| Crystal | Space group | Functional | Remark | Electron effective mass [m₀] |
|---|---|---|---|---|
| LaInF6 | Fm-3m | PBEsol | - | 0.85 |
| B4P2BiSb | P-4m2 | HSE06 | doubtful | 0.28 |
| ordered Ga0.5Al0.5As0.75Sb0.25 | C2 | r2SCAN | - | 0.12 |
| ordered SbSeBr0.5Cl0.5 | Cm | r2SCAN+D3(BJ) | - | 0.32 |
| PbSnSSe | R3m | HSE06 | doubtful: the gap is so narrow that the bands may be inverted | 0.12 |
| AsPO4 | Cmcm | r2SCAN+D3(BJ) | - | 1.27 |
| LuAlBr2Cl4 | P1 | r2SCAN+D3(BJ) | doubtful | 1.18 |
| Mg4SSe2Te | P-4m2 | mBEEF | - | 0.26 |
| CaHOAt | C2/m | AM05 | - | 0.25 |
| ZnSc4As4S | R3m | PBEsol | - | 3.28 |
| ordered BeZn0.5Hg0.5Se2 | I-4 | r2SCAN | - | 0.19 |
| Al6WO12 | R-3 | PBEsol | doubtful | 6.08 |
| Sc2C3N6 | C2/m | r2SCAN | - | 0.85 |
| AuCd2AlS4 | I-42m | AK13 | - | 0.29 |
| SrB2SiO6 | R-3 | TASK | - | 2.00 |
| Cs2HgPbSe4 | I-4 | PBEsol | - | 0.27 |
| TlNaCdO2 | C2/m | r2SCAN | - | 0.33 |
| MgLa2HfO6 | R-3 | SOGGA11 | - | 2.48 |
| LaAuS2 | P2_1/m | PBEsol | doubtful | 0.96 |
| Ba2CdGa2O6 | C2/m | r2SCAN | - | 0.36 |
| CsPbIrH6 | P3m1 | PBEsol+SOC | - | 3.20 |
| K3Ta2SbO9 | P-3m1 | PBEsol | - | 0.84 |
| CsRb2AgF4 | Imm2 | vdW-DF3-opt2 | - | 0.63 |
| ZnIn3PTe4 | P1 | r2SCAN | - | 0.11 |